gas-phase EI fragmentation of Rh(allyl) giving Rh⁺ + allyl• + 2e⁻ by B2GP-PLYP-D3(BJ)//ωB97X-D3(BJ) (remark: not checked against measurements; an atom's spin-orbit lowering may be too small) => thermodynamic threshold (T = 0 K) 10.69 eV
the gas-phase ion-pair formation e⁻ + Rh(C5Me5)(C2H4) → Rh(C5Me5)⁻ + C2H4⁺ + e⁻ by ωB97M-V//ωB97X-D3(BJ) (remark: not checked against measurements) => thermodynamic threshold (T = 0 K) 11.66 eV
the gas-phase dissociative electron attachment e⁻ + RuBr2(CO)2 → RuBr(CO)2⁻ + Br by PBE0-D3(BJ)//ωB97X-D3(BJ) (remark: not checked against measurements) => thermodynamic threshold (T = 0 K) -0.17 eV
formation of the SiCl3CHSiCl3⁺/H⁻ ion pair (cation rearranged) in electron collisions with free CH2(SiCl3)2 molecules, parent molecule: bis(trichlorosilyl)methane by PBE0-D3(BJ)//ωB97X-D3(BJ) (remark: not checked against measurements) => thermodynamic threshold (T = 0 K) 12.27 eV
dissociative electron capture by gaseous Te(CF3)Cl to give Te(CF3) + Cl⁻ by PBE0-D3(BJ)//ωB97X-D3(BJ) (remark: not checked against measurements) => thermodynamic threshold (T = 0 K) -0.93 eV
dissociative electron capture by gaseous SrBr2 to give SrBr + Br⁻ by PBE0-D3(BJ)//ωB97X-D3(BJ) (remark: not checked against measurements) => thermodynamic threshold (T = 0 K) 0.98 eV
the gas-phase dissociative electron attachment e⁻ + HfCp(OH)2 → HfCp(OH)⁻ + OH by B2GP-PLYP-D3(BJ)//ωB97X-D3(BJ) (remark: not checked against measurements; spin-contaminated) => thermodynamic threshold (T = 0 K) 5.35 eV
the gas-phase dissociative ionization e⁻ + SnMeBr → SnMe⁺ + Br + 2 e⁻ by PBE0-D3(BJ)//ωB97X-D3(BJ) (remark: not checked against measurements) => thermodynamic threshold (T = 0 K) 10.25 eV